DFT results

* MnTiI4 (R-3m): r²SCAN+U+rVV10 highest magnetic moment on any atom 4.62 Bohr magnetons, magnetic polarization J 0.00 T, magnetic energy difference ΔE = E_other − E_FM (lowest-energy other order) -5 meV per magnetic atom
* monoclinic Fe₂LaSrO₆ (C2/m): r²SCAN+U (remark: the magnetic order is undecided) highest magnetic moment on any atom 3.88 Bohr magnetons, magnetic polarization J 0.39 T, abs(P(E_F)) 100 %, magnetic energy difference ΔE = E_other − E_FM (lowest-energy other order) -35 meV per magnetic atom
* monoclinic Fe₂CaS₄ (C2/c): r²SCAN highest magnetic moment on any atom 3.32 Bohr magnetons, magnetic polarization J 0.00 T, magnetic energy difference ΔE = E_other − E_FM (lowest-energy other order) -520 meV per magnetic atom
* rhombohedral Fe₁₅Mn₂Ce₂ (R3̄m): r²SCAN highest magnetic moment on any atom 3.53 Bohr magnetons, magnetic polarization J 1.86 T, abs(P(E_F)) 59 %
* tetragonal Mg₄GdCa₄ (I4/mmm): GGA-PBE highest magnetic moment on any atom 7.18 Bohr magnetons, magnetic polarization J 0.00 T, abs(P(E_F)) 0.0 %, magnetic energy difference ΔE = E_other − E_FM (lowest-energy other order) -3 meV per magnetic atom
* orthorhombic MoSi₂O₉As (Ccc2): r²SCAN+U (remark: the magnetic order is undecided) highest magnetic moment on any atom 0.42 Bohr magnetons, magnetic polarization J 0.00 T, magnetic energy difference ΔE = E_other − E_FM (lowest-energy other order) -1 meV per magnetic atom
* orthorhombic ScCeCa₂O₅ (Cmcm): r²SCAN+U (remark: the magnetic order is undecided) highest magnetic moment on any atom 0.92 Bohr magnetons, magnetic polarization J 0.09 T, magnetic energy difference ΔE = E_other − E_FM (lowest-energy other order) 0.0 meV per magnetic atom
* tetragonal Gd₂RbF₇ (P4̄2₁m): GGA-PBE highest magnetic moment on any atom 6.80 Bohr magnetons, magnetic polarization J 0.00 T, magnetic energy difference ΔE = E_other − E_FM (lowest-energy other order) -1 meV per magnetic atom
* paramontroseite VO₂ (Pnma): GGA-PBE highest magnetic moment on any atom 0.80 Bohr magnetons, magnetic polarization J 0.36 T, abs(P(E_F)) 100 %, magnetic energy difference ΔE = E_other − E_FM (lowest-energy other order) 14 meV per magnetic atom
* cubic MnW (Pm3̄m): r²SCAN highest magnetic moment on any atom 2.24 Bohr magnetons, magnetic polarization J 0.56 T, abs(P(E_F)) 63 %, magnetic energy difference ΔE = E_other − E_FM (lowest-energy other order) 19 meV per magnetic atom
* tetragonal Pt₂GdB₂C (I4/mmm): r²SCAN highest magnetic moment on any atom 6.98 Bohr magnetons, magnetic polarization J 0.00 T, abs(P(E_F)) 0.0 %, magnetic energy difference ΔE = E_other − E_FM (lowest-energy other order) -3 meV per magnetic atom
* orthorhombic EuO₂C₂N₂ (Fdd2): r²SCAN+rVV10 highest magnetic moment on any atom 6.78 Bohr magnetons, magnetic polarization J 0.84 T, magnetic energy difference ΔE = E_other − E_FM (lowest-energy other order) 1 meV per magnetic atom